[transition-state theory on r2SCAN+rVV10] bare Ru(0001) slab, reaction Ru(PhEt)(Et-chd) → Ru(PhEt)* + Et-chd* (Ru(PhEt)(Et-chd) = (1-ethyl-1,4-cyclohexadiene)(ethylbenzene)ruthenium) at a full inhibitor layer of bis(dimethylamino)dimethylsilane (bound by SiMe2(NMe2)2 → SiC6H17N2* + ½ H2; 1.9 per nm²), 10 Pa gas pressure, 1.57 nm² cell (remark: not checked against measurements; a higher saddle may lie on the way; from a constrained structure, not a true saddle; the inhibitors move aside, over an unknown barrier; with estimated vibrations): log10 of the forward prefactor in s⁻¹ at 250 °C, with the adsorbed state as the initial state = 15.0, log10[k(250 °C)/s⁻¹] for the adsorbed precursor state reacting = -16.9
[transition-state theory on r2SCAN+rVV10] bare W(110) slab, reaction Zr(NMe2)4 → Zr(NMe2)3* + NMe2* (Zr(NMe2)4 = tetrakis(dimethylamido)zirconium) at a full inhibitor layer of acetic acid (bound by AcOH → C2H3O2* + ½ H2; 7.4 per nm²), 10 Pa gas pressure, 1.48 nm² cell (remark: not checked against measurements; from a constrained structure, not a true saddle; the inhibitors move aside, over an unknown barrier; with estimated vibrations): log10 of the forward prefactor in s⁻¹ at 250 °C, with the adsorbed state as the initial state = 8.4, log10[k(250 °C)/s⁻¹] for the adsorbed precursor state reacting = -49.3
[transition-state theory on r2SCAN+rVV10] methylated amorphous SiO2 (a model of SiOCH), with 2.8 Si-CH3 and 1.4 OH per nm², carrying the product of O-H* + Mo(NtBu)2(NMe2)2 → O-Mo(NtBu)2(NMe2)* + HNMe2, reaction Mo(NtBu)2(NMe2)* + H2 → MoH(NtBu)(NHtBu)(NMe2)*, 1.45 nm² cell, gas at 10 Pa (remark: not checked against measurements; one patch of a glass that a learned potential made; the reference surface relaxed to a lower form; the slab may have a lower form; with estimated vibrations): log10 of the forward prefactor in s⁻¹ at 250 °C, with the adsorbed state as the initial state = 10.5, log10[k(250 °C)/s⁻¹] for the adsorbed precursor state reacting = -3.3